## Hf2Se6Sn (space group #12), shear strain of +3.6% between the [010] and [100] directions
r²SCAN+rVV10 results
avg. NN distance rNN: 2.649 Å
shortest center-to-vertex distance in the Hf coordination polyhedron: 2.636 Å
longest Hf bond length in the first coordination shell: 2.736 Å

## RuSi2 (space group #58), using the CoSi2 cell parameters
r2SCAN results
avg. NN distance rNN: 2.281 Å
average of the 8 shortest interatomic distances from the Ru site: 2.391 Å

## Cd5S3SnTe3 (space group #8), using the SnGe5S3Te3 cell parameters
PBEsol results
avg. NN distance rNN: 2.734 Å
mean distance between the Cd site and its first-shell neighbors: 2.833 Å

## Cr2Mn3V (space group #123), shear strain of +3.38% between the [001] and [110] directions
r2SCAN results
avg. NN distance rNN: 2.393 Å
shortest center-to-vertex distance in the Mn coordination polyhedron: 2.386 Å
longest Mn bond length in the first coordination shell: 2.496 Å

## AsSeTa (space group #129), using the UAsSe cell parameters
PBEsol results
avg. NN distance rNN: 2.795 Å
average of the 9 shortest interatomic distances from the Ta site: 2.895 Å

## InSe (space group C2/m), -1.5% biaxial strain in the (100) plane, other dimensions held
HSE06+D3 results
avg. NN distance rNN: 2.650 Å
shortest center-to-vertex distance in the Se coordination polyhedron: 2.650 Å
longest Se bond length in the first coordination shell: 2.673 Å

## PdCo3SiGe3 (space group Cm), -2.4% biaxial strain in the (100) plane, other dimensions held
r2SCAN results
avg. NN distance rNN: 2.284 Å
shortest center-to-vertex distance in the Co coordination polyhedron: 2.188 Å
longest Co bond length in the first coordination shell: 2.778 Å

## AlCd2GaHf2Ti2 (space group #25), using the Hf2Ti2In2AlGa cell parameters
r2SCAN results
avg. NN distance rNN: 2.852 Å
average of the 12 shortest interatomic distances from the Cd site: 3.056 Å

## BIn4P5 (space group #160), using the Ga4BP5 cell parameters
r2SCAN results
avg. NN distance rNN: 2.225 Å
average of the 4 shortest interatomic distances from the In site: 2.346 Å

## Al3Co4Si (space group #146), shear strain of +5.4% between the [1-100] and [0001] directions
r2SCAN results
avg. NN distance rNN: 2.311 Å
shortest center-to-vertex distance in the Al coordination polyhedron: 2.342 Å
longest Al bond length in the first coordination shell: 2.885 Å

## Cs2NaYbCl6 (space group Fm-3m), +2.4% biaxial strain in the (001) plane, other dimensions held
HSE06 results
avg. NN distance rNN: 2.863 Å
shortest center-to-vertex distance in the Cl coordination polyhedron: 2.585 Å
longest Cl bond length in the first coordination shell: 2.901 Å

## Ti2NbAl9 (space group C2/m), +3% biaxial strain in the (001) plane, other dimensions held
r2SCAN results
avg. NN distance rNN: 2.743 Å
shortest center-to-vertex distance in the Nb coordination polyhedron: 2.760 Å
longest Nb bond length in the first coordination shell: 2.952 Å

## Co5Nb2W (space group #44), using the Nb2WMo5 cell parameters
r2SCAN results
avg. NN distance rNN: 2.712 Å
average of the 8 shortest interatomic distances from the Co site: 2.749 Å

## Hf2SSe3, freestanding sheet
r2SCAN results
avg. NN distance rNN: 2.604 Å
vertical distance between the top and bottom atoms: 3.142 Å
unit-cell edge length a: 3.734 Å
b lattice parameter: 6.464 Å
average of the 6 shortest interatomic distances from the Hf site: 2.638 Å

## Ga7AlN4P4 (space group P3m1), +2.25% shear strain between [0001] and [11-20]
r2SCAN results
avg. NN distance rNN: 2.083 Å

## wolframite-type MgO4W (space group #13), -1.5% [010] uniaxial strain, lateral dimensions fixed
HSE06 results
avg. NN distance rNN: 1.868 Å
shortest center-to-vertex distance in the W coordination polyhedron: 1.786 Å
longest W bond length in the first coordination shell: 2.114 Å

## Mg2GeO4 (space group C2/m), on the lattice of Mg2SnO4
r2SCAN results
remark: doubtful: a control may not isolate what it is meant to, or may not be quite as described
avg. NN distance rNN: 1.909 Å
average of the 6 shortest interatomic distances from the Ge site: 1.968 Å

## V3Co2Pt (space group P4/mmm), on the lattice of V3Rh2Pt
r2SCAN results
avg. NN distance rNN: 2.615 Å
average of the 12 shortest interatomic distances from the Co site: 2.634 Å

## antiferrodistortive O3SrTi, -3% (001) biaxial strain, out-of-plane dimension fixed
PBEsol results
avg. NN distance rNN: 2.040 Å
shortest center-to-vertex distance in the Sr coordination polyhedron: 2.527 Å
longest Sr bond length in the first coordination shell: 2.918 Å

## CdHg2Te3 (space group #139), using the Hg2ZnTe3 cell parameters
r2SCAN results
avg. NN distance rNN: 2.981 Å
average of the 6 shortest interatomic distances from the Cd site: 2.981 Å

## GdLa6Se8 (space group #225), -3.6% (001) biaxial strain, out-of-plane dimension fixed
PBEsol results
avg. NN distance rNN: 2.889 Å
shortest center-to-vertex distance in the La coordination polyhedron: 2.888 Å
longest La bond length in the first coordination shell: 2.996 Å

## B4Nb3 (space group #71), +2% (100) biaxial strain, out-of-plane dimension fixed
r2SCAN results
avg. NN distance rNN: 2.098 Å
shortest center-to-vertex distance in the B coordination polyhedron: 1.845 Å
longest B bond length in the first coordination shell: 1.852 Å

## Au2CeGa2 (space group #139), using the CeAu2Si2 cell parameters
PBEsol results
avg. NN distance rNN: 2.593 Å
average of the 5 shortest interatomic distances from the Ga site: 2.493 Å

## Ga3In2P5 (space group #8), +2.4% [010] uniaxial strain, lateral dimensions fixed
HSE06 results
avg. NN distance rNN: 2.415 Å
shortest center-to-vertex distance in the P coordination polyhedron: 2.369 Å
longest P bond length in the first coordination shell: 2.557 Å